According to DFT (r2SCAN), Si substituting for Co at the coincidence interface of B20 CoSi(001) with bcc Ta(110) (substituting for Co 1.0 Å from the interface plane, one antisite atom per 1.15 nm², matched at 6:15 surface cells, rotated by 1°, Ta strained by 2.7% and -3.2%) (remark: not checked against measurements; an idealized interface, with no sites tried inside the Ta; the host has moments that may be an artifact; the interface was relaxed in a higher electronic state) has a bulk-to-segregation-site energy difference for the solute, substitutional in bulk CoSi as reference (negative = exothermic segregation) of -1.81 eV.